Relaxed structures from a DFT study of atomic Cl adsorbed on Si-terminated Mo3Si(110) precovered with 17.7 Si per nm²

They can include metastable forms and reference structures, such as a clean host or a free molecule. Learned potentials proposed many of the starting structures, and made any amorphous part.

A slab (ClMo48Si48), relaxed in rev-vdW-DF2 with the first 32 atoms held:
97
Lattice="11.9807 0 0 -3.9936 11.2955 0 0 0 25" pbc="T T F"
Si 5.99 0 6
Si 9.984 1.412 6
Si 1.997 2.824 6
Si 5.99 4.236 6
Si -1.997 5.648 6
Si 1.997 7.06 6
Si 5.99 8.472 6
Si -1.997 9.884 6
Mo 0.499 0.706 6.865
Mo 3.494 0.706 6.865
Mo -0.499 3.53 6.865
Mo 8.486 3.53 6.865
Mo 4.493 6.354 6.865
Mo 7.488 6.354 6.865
Mo 0.499 9.178 6.865
Mo 3.494 9.178 6.865
Mo 7.987 0.706 7.729
Mo 5.99 2.118 7.729
Mo 3.994 3.53 7.729
Mo 1.997 4.942 7.729
Mo 0 6.354 7.729
Mo -1.997 7.766 7.729
Mo 7.987 9.178 7.729
Mo 5.99 10.589 7.729
Mo 1.498 2.118 8.594
Mo 10.483 2.118 8.594
Mo 6.489 4.942 8.594
Mo 9.485 4.942 8.594
Mo 2.496 7.766 8.594
Mo 5.491 7.766 8.594
Mo -1.498 10.589 8.594
Mo 1.498 10.589 8.594
Si 7.977 7.053 9.449
Si 0.01 8.489 9.449
Si 3.988 9.867 9.444
Si -0.002 0.002 9.471
Si 3.973 1.394 9.476
Si 7.99 2.833 9.459
Si 0.001 4.226 9.457
Si 4.006 5.648 9.452
Mo 9.456 0.665 10.312
Mo 6.513 0.759 10.304
Mo 5.446 3.473 10.287
Mo 2.559 3.586 10.306
Mo 1.493 6.288 10.292
Mo -1.456 6.417 10.281
Mo -2.555 9.143 10.288
Mo 6.511 9.207 10.332
Mo 5.981 6.351 11.134
Mo 1.971 0.688 11.214
Mo -0.015 2.126 11.168
Mo 9.99 3.558 11.158
Mo 7.992 4.959 11.156
Mo 3.981 7.711 11.17
Mo 1.992 9.169 11.152
Mo 0.002 10.59 11.184
Mo -0.446 7.824 12.093
Mo 4.445 10.432 12.094
Mo 7.593 2.165 12.211
Mo 0.479 4.884 12.184
Mo 8.405 7.74 12.174
Mo 4.402 2.048 12.253
Mo 3.582 5.044 12.304
Mo 7.495 10.647 12.252
Si 5.935 4.121 12.648
Si 6.079 0.097 12.72
Si 1.97 2.951 12.655
Si -1.926 5.773 12.651
Si 1.912 7.014 12.685
Si -1.979 9.733 12.673
Si 9.938 1.277 12.769
Si 5.964 8.373 12.796
Si 0.825 9.533 13.481
Si 3.231 0.394 13.599
Si 0.598 1.1 13.593
Si -0.924 3.219 13.553
Si 7.356 5.908 13.555
Si 3.335 8.811 13.554
Si 8.663 3.861 13.68
Si 8.069 0.539 14.348
Si 6.042 2.127 14.348
Si 5.057 5.895 14.273
Si 5.922 10.358 14.363
Si 3.481 3.112 14.511
Si 2.281 5.461 14.469
Si 8.428 9.649 14.452
Si -1.471 6.432 14.844
Si 0.193 4.587 15.078
Si 8.203 7.421 15.134
Si -0.127 8.289 15.167
Si 5.706 8.04 15.321
Si 1.943 11.158 15.29
Si 1.38 2.354 15.496
Si 2.321 7.751 15.469
Si -1.442 10.398 15.499
Si 5.37 3.976 15.645
Cl 5.524 3.847 17.713

A slab (ClMo48Si48), relaxed in rev-vdW-DF2 with the first 32 atoms held:
97
Lattice="11.9807 0 0 -3.9936 11.2955 0 0 0 25" pbc="T T F"
Si 5.99 0 6
Si 9.984 1.412 6
Si 1.997 2.824 6
Si 5.99 4.236 6
Si -1.997 5.648 6
Si 1.997 7.06 6
Si 5.99 8.472 6
Si -1.997 9.884 6
Mo 0.499 0.706 6.865
Mo 3.494 0.706 6.865
Mo -0.499 3.53 6.865
Mo 8.486 3.53 6.865
Mo 4.493 6.354 6.865
Mo 7.488 6.354 6.865
Mo 0.499 9.178 6.865
Mo 3.494 9.178 6.865
Mo 7.987 0.706 7.729
Mo 5.99 2.118 7.729
Mo 3.994 3.53 7.729
Mo 1.997 4.942 7.729
Mo 0 6.354 7.729
Mo -1.997 7.766 7.729
Mo 7.987 9.178 7.729
Mo 5.99 10.589 7.729
Mo 1.498 2.118 8.594
Mo 10.483 2.118 8.594
Mo 6.489 4.942 8.594
Mo 9.485 4.942 8.594
Mo 2.496 7.766 8.594
Mo 5.491 7.766 8.594
Mo -1.498 10.589 8.594
Mo 1.498 10.589 8.594
Si 3.992 9.859 9.445
Si 0.005 0.011 9.466
Si 3.972 1.401 9.459
Si 8.001 2.848 9.465
Si -0.006 4.228 9.454
Si 4.012 5.654 9.458
Si 7.968 7.036 9.469
Si 0.007 8.493 9.456
Mo 9.463 0.656 10.293
Mo 6.531 0.754 10.277
Mo 5.462 3.472 10.287
Mo 2.53 3.577 10.302
Mo 1.467 6.3 10.286
Mo -1.461 6.416 10.29
Mo -2.559 9.127 10.281
Mo 6.521 9.208 10.316
Mo 1.977 0.703 11.209
Mo 0.006 2.145 11.179
Mo 10.007 3.562 11.171
Mo 8.002 4.952 11.218
Mo 5.993 6.341 11.226
Mo 3.98 7.727 11.181
Mo 2.004 9.187 11.154
Mo 0.018 10.619 11.171
Mo -0.447 7.865 12.107
Mo 4.449 10.441 12.107
Mo 4.41 2.041 12.175
Mo 7.589 2.148 12.168
Mo 0.478 4.891 12.189
Mo 3.54 5.019 12.166
Mo 8.41 7.731 12.196
Mo 7.527 10.678 12.237
Si -2.011 9.77 12.596
Si 6.096 0.124 12.705
Si 9.932 1.286 12.723
Si 5.91 4.084 12.712
Si -1.908 5.79 12.67
Si 1.877 7.036 12.665
Si 2.01 2.933 12.75
Si 6.041 8.502 12.751
Si 0.823 9.594 13.475
Si 3.225 0.433 13.633
Si 0.568 1.141 13.638
Si -0.893 3.187 13.576
Si 7.278 5.851 13.599
Si 3.29 8.851 13.58
Si 8.699 3.777 13.668
Si 4.832 6.528 13.668
Si 8.064 0.581 14.334
Si 5.968 2.119 14.35
Si 3.87 3.552 14.386
Si 2.23 5.434 14.396
Si 8.35 9.563 14.39
Si 5.923 10.408 14.366
Si -1.567 6.284 14.93
Si -0.126 8.108 14.999
Si 0.213 4.507 15.139
Si 8.13 7.365 15.148
Si 1.778 2.493 15.294
Si 6.016 4.368 15.332
Si -1.446 10.086 15.273
Si 1.956 11.147 15.291
Si 5.671 8.11 15.356
Si 2.296 7.683 15.467
Cl -1.509 10.826 17.232

A slab (ClMo48Si48), relaxed in rev-vdW-DF2 with the first 32 atoms held:
97
Lattice="11.9807 0 0 -3.9936 11.2955 0 0 0 25" pbc="T T F"
Si 5.99 0 6
Si 9.984 1.412 6
Si 1.997 2.824 6
Si 5.99 4.236 6
Si -1.997 5.648 6
Si 1.997 7.06 6
Si 5.99 8.472 6
Si -1.997 9.884 6
Mo 0.499 0.706 6.865
Mo 3.494 0.706 6.865
Mo -0.499 3.53 6.865
Mo 8.486 3.53 6.865
Mo 4.493 6.354 6.865
Mo 7.488 6.354 6.865
Mo 0.499 9.178 6.865
Mo 3.494 9.178 6.865
Mo 7.987 0.706 7.729
Mo 5.99 2.118 7.729
Mo 3.994 3.53 7.729
Mo 1.997 4.942 7.729
Mo 0 6.354 7.729
Mo -1.997 7.766 7.729
Mo 7.987 9.178 7.729
Mo 5.99 10.589 7.729
Mo 1.498 2.118 8.594
Mo 10.483 2.118 8.594
Mo 6.489 4.942 8.594
Mo 9.485 4.942 8.594
Mo 2.496 7.766 8.594
Mo 5.491 7.766 8.594
Mo -1.498 10.589 8.594
Mo 1.498 10.589 8.594
Si 0.006 8.485 9.441
Si 3.99 9.859 9.445
Si 0.004 0.009 9.467
Si 3.975 1.399 9.461
Si 8 2.843 9.47
Si -0.004 4.229 9.459
Si 4.008 5.654 9.458
Si 7.97 7.042 9.475
Mo 9.458 0.656 10.295
Mo 6.531 0.75 10.289
Mo 5.463 3.473 10.287
Mo 2.529 3.572 10.301
Mo 1.466 6.304 10.282
Mo -1.481 6.391 10.301
Mo -2.546 9.133 10.284
Mo 6.518 9.209 10.314
Mo 2.001 9.187 11.146
Mo 1.97 0.693 11.207
Mo 0 2.138 11.174
Mo 10.002 3.571 11.178
Mo 8.012 4.951 11.214
Mo 5.995 6.339 11.217
Mo 3.981 7.727 11.181
Mo 0.007 10.608 11.163
Mo -0.44 7.862 12.047
Mo 4.439 10.435 12.108
Mo 4.409 2.043 12.17
Mo 7.585 2.144 12.183
Mo 0.459 4.889 12.169
Mo 3.534 5.028 12.161
Mo 8.436 7.726 12.174
Mo 7.53 10.677 12.212
Si 6.079 0.106 12.716
Si 9.93 1.273 12.727
Si 2.009 2.94 12.742
Si 5.905 4.093 12.716
Si 1.857 7.047 12.676
Si -1.975 9.752 12.673
Si -1.847 5.871 12.838
Si 6.068 8.502 12.751
Si 0.761 9.596 13.508
Si 3.224 0.441 13.598
Si 0.6 1.131 13.629
Si -0.89 3.176 13.554
Si 7.277 5.875 13.565
Si 3.292 8.833 13.587
Si 8.709 3.819 13.658
Si 4.816 6.558 13.661
Si 8.067 0.578 14.337
Si 5.978 2.126 14.364
Si 3.855 3.513 14.394
Si 2.26 5.429 14.384
Si 8.412 9.713 14.444
Si 5.922 10.396 14.354
Si -0.328 7.973 14.77
Si 0.19 4.589 15.028
Si 8.168 7.462 15.009
Si 1.707 2.556 15.316
Si 6.007 4.391 15.318
Si 5.737 8.098 15.344
Si 1.948 11.146 15.302
Si -1.727 6.18 15.436
Si 2.087 7.702 15.376
Si -1.319 10.215 15.399
Cl -1.982 5.762 17.494
